Computed values

Crystal, Case, Method, Remark, Result
amorphous InGaZnO4 quenched at 270 K/ps, "Ga atom (bonded to 4 O at 1.84 to 1.85 Å) (the higher in coupling of 2 such), undefected host, quenched structure no. 6", r²SCAN with semicore states, such values missed their lab check; a learned potential made the glass, quadrupole interaction constant C_Q of the ⁷¹Ga nucleus 20.8 MHz
"single Ta atom on a freestanding hexagonal-phase SiO2 bilayer, pristine", adatom at its binding site, r²SCAN+rVV10, this method missed its lab check, perpendicular distance from the mid-plane of the sheet 4.57 Å